Computed values

Task: estimate the rVV10 result for InSc₃SeTe₅ in R3m.
Answer: cell volume per atom 30.2 Å³/atom

Task: estimate the SOGGA result for Al₅N₃O₃ in Pmm2.
Answer: calculated direct band gap 3.281 eV

Q: What does PBEsol give for Mg2CdHgZnSe5 in Cm (remark: without LO-TO splitting)?
A: The highest phonon wavenumber at q = 0 (without LO–TO splitting) is 293 cm⁻¹.

Task: estimate the HSE12 result for V6IrAl in Pm-3.
Answer: density of states within about 0.2 eV of the Fermi energy 0.560 states/eV per atom

Task: estimate the HSE06+D3(BJ) result for ZrTaSi₂Te₂ in Imma.
Answer: cell volume per atom 20.0 Å³/atom

Task: estimate the PBEsol result for Nb₃CrC₄ in Pm-3m (remark: without LO-TO splitting).
Answer: highest phonon wavenumber at q = 0 (without LO–TO splitting) 630 cm⁻¹

Q: What does HSE06 give for Zr3As in Pm-3n?
A: The calculated electronic band gap is 0.00 eV.

Task: estimate the PBEsol result for CaMgSe₂ in P4/mmm.
Answer: enthalpy of formation -1.60 eV per atom